Calculations on Sr3Mg3CdLa [I4mm] with OFR2 (remark: doubtful: it includes the strain energy of another functional's geometry) yield an excess enthalpy over a mechanical mixture of P4/mmm Sr3Mg4La and P4/mmm Sr3Cd4La of 4.978 meV per atom.
Calculations on Sr3Mg2Cd2La [I4mm] with vdW-DF-cx (remark: doubtful: it includes the strain energy of another functional's geometry) yield an excess enthalpy over a mechanical mixture of P4/mmm Sr3Mg4La and P4/mmm Sr3Cd4La of 12.09 meV per atom.